DFT results

W_Ga defect near the interface between amorphous HfO2 and the amorphous InGa3Zn2O8 beneath it, d_int = 4.0 Å (in a-InGa3Zn2O8, from interface #1) | HISS (remark: one site in one model; shallow levels aren't counted; includes a wider rearrangement of the stack) | stable charge state q at EF = EV (amorphous InGa3Zn2O8): 3 e | thermodynamically stable charge state for EF at the a-InGa3Zn2O8 CBM: 2 e
interstitial-type O defect near the boundary of non-crystalline Al2O3 on non-crystalline InGa3Zn2O8, within amorphous Al2O3, 2.9 Å off interface 2, attached to 2 O in charge state q = +2, to 3 Al in charge state q = -2 | r2SCAN (remark: one site in one model; shallow levels aren't counted) | stable charge state q at EF = EV (amorphous InGa3Zn2O8): 1 e | thermodynamically stable charge state for EF at the a-InGa3Zn2O8 CBM: -2 e